Calculated properties

compound; case; theory; remark; result
SiO2 on Si(001) (model 4); Si dangling bond (backed by three Si, a centre of the Pb family) near the interface, 1.3 Å into the Si from interface 1, total charge 0, reaction: Si• + H2 → Si-H + H; r²SCAN; "one path at one site in one model; the released atom ends up bonded, not free; the same calculation in HSE06 missed its lab check"; "ΔE_IS vs. DB⁰ + H₂(g) 0.40 eV; saddle-point energy relative to the neutral dangling bond and H₂ at infinite separation 0.93 eV; final-state energy relative to the isolated neutral dangling bond and gas-phase H₂ 0.53 eV; ΔE_rxn (separated reactants → separated products) 1.23 eV"
an N dangling bond (backed by two Si) near the interface of Si3N4 on the polar faces of GaN; 5.5 Å into the amorphous Si3N4 from interface 1, the Ga face, (0001), of GaN against Si3N4, total charge 0, reaction: N• + H2 → N-H + H; RPBE; "one path at one site in one model; the released atom ends up bonded, not free; the start is hardly a minimum; not checked against measurements"; ΔE_IS vs. DB⁰ + H₂(g) 1.47 eV
silicon dangling bond back-bonded to three carbon atoms near the interface of SiO₂ with the (11-20) face of 4H-SiC; 0.8 Å into the 4H-SiC from interface 1, total charge 0, reaction: Si• + H2 → Si-H + H; r²SCAN; "one path at one site in one model; the same calculation in HSE06 missed its lab check"; "ΔE_IS vs. DB⁰ + H₂(g) 0.06 eV; saddle-point energy relative to the neutral dangling bond and H₂ at infinite separation 0.73 eV; ΔE_rxn (separated reactants → separated products) 0.77 eV"
a Si dangling bond (backed by two Si and one O) near the interface of HfO2/SiO2 on Si(001); 0.5 Å into the Si from interface 4, the lower (001) face of Si against SiO2, total charge 0, reaction: Si• + H2 → Si-H + H; RPBE; "one path at one site in one model; the released atom ends up bonded, not free; the same calculation in HSE06 missed its lab check"; "ΔE_IS vs. DB⁰ + H₂(g) 0.07 eV; saddle-point energy relative to the neutral dangling bond and H₂ at infinite separation 1.14 eV; ΔE_rxn (separated reactants → separated products) 1.09 eV"